When monoclinic Sr2MnCl6 [P21/c, no. 14] is calculated with r2SCAN+U+rVV10 shifted to the HSE06 gap, the refractive index at 589 nm in a direction 14° from the a axis is 1.78, the refractive index at 589 nm at 48° to the c axis is 1.79 and the index of refraction for b-polarized light (589 nm) is 1.80.